Simulation summary

Compound; System; Theory; Shortest bond from adsorbate Rh to surface Rh [Å]; Shortest bond from adsorbate Cl to surface Rh [Å]; Rh-Cl bond length within the adsorbate [Å]; Rh-P bond length within the adsorbate [Å]; F-P bond length within the adsorbate [Å]
RhCl(PF3) adsorbed on Rh(111) with a precoverage of 2.0 CN nm⁻²; 1.01 nm² cell; rev-vdW-DF2; 2.69; 2.38; 2.40; 2.15; 1.57